First-principles data

WC run on Mg2HgSnSe4 in #25 finished: formation energy = -0.8 eV/atom